Simulation summary

r2SCAN+SOC gives a neutral $\mathrm{V_{Se}}$ center (site 3 of 7) in a sheet of Ti$_2$Hf$_2$Se$_7$Te (36-atom cell) a density of states within about 0.4 eV of the Fermi level of 0.394 states/eV per atom.
r²SCAN predicts that a neutral $\mathrm{V_{La}}$ center (site 2 of 2) in monoclinic CuLa$_6$Se$_5$ (C2/m, no. 12) (36-atom cell) has a density of states within about 0.4 eV of the Fermi level of 0.624 states/eV per atom.
LDA gives a neutral $\mathrm{V_{Mg}}$ center (14-fold site) in tetragonal SnGaMg$_5$ (P4/mmm, no. 123) (28-atom cell) a density of states within about 0.4 eV of the Fermi level of 0.297 states/eV per atom.
PBEsol predicts that a neutral $\mathrm{H_{i}}$ center in hexagonal SnYMg$_{14}$ (P-6m2, no. 187) (32-atom cell) has a density of states within about 0.4 eV of the Fermi level of 0.487 states/eV per atom.
vdW-DF2 predicts that tetragonal InPt$_6$Ti (P4/mmm, no. 123) has a density of states within about 0.4 eV of the Fermi level of 0.512 states/eV per atom.
HSE06 predicts that orthorhombic Al$_4$Co$_6$RhAg$_5$ (Fmm2, no. 42) has a density of states within about 0.4 eV of the Fermi level of 0.275 states/eV per atom, a spin polarisation near the Fermi level of -1.82 % and a largest spin moment on one atom of 2.120 μB.
mBEEF gives a $\mathrm{Cd_{Mg}}$ center (14-fold site) in tetragonal AlAg$_4$Mg$_3$ (I4/mmm, no. 139) (1 in 15) a density of states within about 0.4 eV of the Fermi level of 0.230 states/eV per atom.
HISS predicts that a neutral $\mathrm{V_{Ni}}$ center in tetragonal Ni$_2$PdSi$_2$ (P4/mbm, no. 127) (30-atom cell) has a density of states within about 0.4 eV of the Fermi level of 0.114 states/eV per atom.
PBEsol gives tetragonal In$_5$ZnRh$_2$ (P4$_2$/m, no. 84) a density of states within about 0.4 eV of the Fermi level of 0.330 states/eV per atom.
r²SCAN predicts that a $\mathrm{Sn_{In}}$ center in rhombohedral InPt$_8$Ca$_3$ (R3m, no. 160) (1 in 4) has a density of states within about 0.4 eV of the Fermi level of 0.461 states/eV per atom.
AM05 gives a $\mathrm{Nb_{Ta}}$ center in cubic AlIrTcTa (F-43m, no. 216) (12.5% Nb) a density of states within about 0.4 eV of the Fermi level of 0.096 states/eV per atom.
r²SCAN predicts that a neutral $\mathrm{V_{La}}$ center (7-fold site) in triclinic Sn$_3$InLa$_3$ (P-1, no. 2) (28-atom cell) has a density of states within about 0.4 eV of the Fermi level of 0.617 states/eV per atom.
PBEsol predicts that a $\mathrm{Zn_{Al}}$ center in tetragonal Al$_2$ScLa (P4/mmm, no. 123) (12.5% Zn) has a density of states within about 0.4 eV of the Fermi level of 0.620 states/eV per atom.
HSE06 predicts that a $\mathrm{Eu_{Ba}}$ center in hexagonal barium silicide (P6/mmm, no. 191) (1 in 12) has a density of states within about 0.4 eV of the Fermi level of 0.436 states/eV per atom, a spin polarisation near the Fermi level of 0.02 %, a net spin moment of the cell of 7.053 μB and a largest spin moment on one atom of 6.983 μB.
r²SCAN predicts that a $\mathrm{B_{C}}$ center (next to 3 Mo and 3 Ta) in hexagonal Mo$_5$Ta$_2$C$_3$N$_4$ (P-6m2, no. 187) (16.7% B) has a density of states within about 0.4 eV of the Fermi level of 0.441 states/eV per atom.
HISS predicts that W substituting for Ti (site 3 of 3) in Ti5Pd (Cmmm) (10% W) has a density of states within about 0.4 eV of the Fermi level of 0.555 states/eV per atom.
r2SCAN+rVV10 predicts that a $\mathrm{Au_{Ni}}$ center in cubic NiCo$_5$S$_8$ (F-43m, no. 216) (1 in 4) has a density of states within about 0.4 eV of the Fermi level of 0.566 states/eV per atom.
r²SCAN gives tetragonal AgSc$_3$Mg$_4$ (P4/mmm, no. 123) a density of states within about 0.4 eV of the Fermi level of 0.778 states/eV per atom.
SCAN+rVV10 gives rhombohedral Ta$_3$ZrC$_4$ (R-3m, no. 166) a density of states within about 0.4 eV of the Fermi level of 0.283 states/eV per atom.
BLYP gives hexagonal SnAuCu$_6$ (P-6m2, no. 187) a density of states within about 0.4 eV of the Fermi level of 0.302 states/eV per atom.
PBEsol gives a neutral N vacancy (next to 3 Mo and 3 Nb) in ZrNb2MoN4 (P3m1) (32-atom cell) a density of states within about 0.4 eV of the Fermi level of 0.425 states/eV per atom.
r²SCAN predicts that a neutral $\mathrm{Ti_{V}}$ center in tetragonal Mo$_3$V$_4$Ti (P4/mmm, no. 123) (32-atom cell) has a density of states within about 0.4 eV of the Fermi level of 1.214 states/eV per atom.
r²SCAN predicts that orthorhombic InTi$_4$N$_2$Se (Amm2, no. 38) has a density of states within about 0.4 eV of the Fermi level of 0.505 states/eV per atom.
r²SCAN gives a $\mathrm{Sb_{Sn}}$ center in hexagonal SnTi$_2$ (P6$_3$/mmc, no. 194) (1 in 12) (remark: doubtful: the average over energy may be far from the value at the Fermi level itself, and can even change the other way) a density of states within about 0.4 eV of the Fermi level of 0.849 states/eV per atom.